DFT results

Calculations on Ti2MoMn in P2/m with DFT-PBE yield a ⟨d⟩ from the Mn site to its 14 NNs of 2.836 angstrom.